compound	space group	case	theory	result
RuCo₂Ni₃Al₆	No. 107	neutral vacancy on the cobalt sublattice (14-fold site), calculated in a cell of 24 atoms	DFT-HSE06	mean density of states in a window of roughly ±0.4 eV centred on EF 0.195 states/eV per atom; spin polarization near EF 3.86 %; total spin magnetic moment of the cell 3.966 μB; maximum atom-resolved spin moment 1.476 μB
Au₅Ag₄In₆	No. 8	-	DFT-r2SCAN	mean density of states in a window of roughly ±0.4 eV centred on EF 0.346 states/eV per atom
MnAu₂	No. 62	molybdenum replacing manganese, substitution level 1/8	DFT-HSE06	mean density of states in a window of roughly ±0.4 eV centred on EF 0.298 states/eV per atom; spin polarization near EF 6.59 %; total spin magnetic moment of the cell 1.652 μB; maximum atom-resolved spin moment 4.488 μB
Sr₃Ni₄Sb₄	No. 121	neutral antisite nickel on the antimony sublattice, calculated in a cell of 33 atoms	HISS	mean density of states in a window of roughly ±0.4 eV centred on EF 0.380 states/eV per atom
MnFe₄PdNi₄	No. 99	platinum replacing iron (site 2 of 4), Pt doping level: 25%	optB88-vdW	mean density of states in a window of roughly ±0.4 eV centred on EF 1.079 states/eV per atom; spin polarization near EF -31.75 %; maximum atom-resolved spin moment 3.304 μB
AuSn3Te4	R3m	neutral Te vacancy (site 3 of 4), 32-atom cell	HSEsol	mean density of states in a window of roughly ±0.4 eV centred on EF 0.254 states/eV per atom
Sr2Pd4CuGe3	P-4m2	-	DFT-HSE06	mean density of states in a window of roughly ±0.4 eV centred on EF 0.436 states/eV per atom
Y8Co3IrPd2	Pm	-	vdW-DF-C09	mean density of states in a window of roughly ±0.4 eV centred on EF 0.624 states/eV per atom
Nb₄W₃C₃N₄	No. 156	zirconium replacing tungsten (site 3 of 3), Zr doping level: 16.7%	OFR2	mean density of states in a window of roughly ±0.4 eV centred on EF 0.257 states/eV per atom
Pt₃B	No. 182	sulfur replacing boron, substitution level 1/6	DFT-PBEsol	mean density of states in a window of roughly ±0.4 eV centred on EF 0.503 states/eV per atom
La₄BiTe₇	No. 115	neutral vacancy on the lanthanum sublattice (next to 9 Te), calculated in a cell of 24 atoms	HISS	mean density of states in a window of roughly ±0.4 eV centred on EF 0.312 states/eV per atom
Ta₃Mo₃C₄	No. 99	neutral vacancy on the tantalum sublattice (site 2 of 3), calculated in a cell of 40 atoms	WC	mean density of states in a window of roughly ±0.4 eV centred on EF 0.483 states/eV per atom
ordered CuIn₁.₅Ga₀.₅	No. 115	neutral interstitial oxygen, calculated in a cell of 24 atoms	DFT (LDA)	mean density of states in a window of roughly ±0.4 eV centred on EF 0.330 states/eV per atom
K₂ScRuO₆	No. 225	strontium replacing potassium, substitution level 1/8	DFT-PBEsol	mean density of states in a window of roughly ±0.4 eV centred on EF 0.434 states/eV per atom
Mn₂CoPtNi₈	No. 10	aluminum replacing nickel (site 2 of 5), Al doping level: 6.25%	DFT-HSE06	mean density of states in a window of roughly ±0.4 eV centred on EF 0.223 states/eV per atom; spin polarization near EF -21.91 %; total spin magnetic moment of the cell 33.26 μB; maximum atom-resolved spin moment 4.018 μB
Y₄PtSe₂S	No. 10	neutral vacancy on the sulfur sublattice, calculated in a cell of 32 atoms	DFT-HSE06	mean density of states in a window of roughly ±0.4 eV centred on EF 0.511 states/eV per atom
CrIr₂Zn	No. 123	neutral vacancy on the iridium sublattice, calculated in a cell of 32 atoms	DFT-r2SCAN	mean density of states in a window of roughly ±0.4 eV centred on EF 0.712 states/eV per atom
CaNi₂O₅	No. 59	-	DFT-r2SCAN	mean density of states in a window of roughly ±0.4 eV centred on EF 0.236 states/eV per atom; spin polarization near EF 25.34 %; maximum atom-resolved spin moment 0.843 μB
ScIrCoIn	No. 216	-	DFT-r2SCAN	mean density of states in a window of roughly ±0.4 eV centred on EF 0.390 states/eV per atom
Ir₃Rh	No. 123	-	MVS	mean density of states in a window of roughly ±0.4 eV centred on EF 0.963 states/eV per atom
tantalum(IV) sulfide	No. 166	copper replacing tantalum, substitution level 1/8	DFT-HSE06	mean density of states in a window of roughly ±0.4 eV centred on EF 0.346 states/eV per atom
CrNi₃	No. 123	-	DFT-r2SCAN	mean density of states in a window of roughly ±0.4 eV centred on EF 1.364 states/eV per atom
Ag2ZnGeTe4	I-42m	I substituting for Te, 1 in 16	DFT-HSE06	mean density of states in a window of roughly ±0.4 eV centred on EF 0.108 states/eV per atom
SnPtS3Te	Cm	-	SOGGA11	mean density of states in a window of roughly ±0.4 eV centred on EF 0.123 states/eV per atom
ordered In₁.₅Ga₁.₅S₄	No. 44	-	DFT-r2SCAN	mean density of states in a window of roughly ±0.4 eV centred on EF 0.271 states/eV per atom
La6Sb5Se	C2/m	K substituting for La (site 1 of 2), 1 in 18	DFT-PBEsol	mean density of states in a window of roughly ±0.4 eV centred on EF 0.210 states/eV per atom
La₂Zn₃AlGe₄	No. 21	silicon replacing germanium (site 1 of 3), substitution level 1/12	DFT-r2SCAN	mean density of states in a window of roughly ±0.4 eV centred on EF 0.368 states/eV per atom
AuCu₆Sn₅	No. 187	neutral copper interstitial, calculated in a cell of 36 atoms	OFR2	mean density of states in a window of roughly ±0.4 eV centred on EF 0.361 states/eV per atom
TaRh	P21/m	Zr substituting for Ta, 1 in 16	DFT-r2SCAN	mean density of states in a window of roughly ±0.4 eV centred on EF 0.665 states/eV per atom
Sc₆GeS₅	No. 12	-	r²SCAN+SOC	mean density of states in a window of roughly ±0.4 eV centred on EF 0.438 states/eV per atom
CaAu₂GaGe	No. 129	neutral vacancy on the germanium sublattice, calculated in a cell of 30 atoms	DFT-r2SCAN	mean density of states in a window of roughly ±0.4 eV centred on EF 0.402 states/eV per atom
rocksalt uranium antimonide	-	neutral antimony interstitial, calculated in a cell of 32 atoms	DFT-PBEsol	mean density of states in a window of roughly ±0.4 eV centred on EF 3.270 states/eV per atom; spin polarization near EF 82.85 %; maximum atom-resolved spin moment 2.213 μB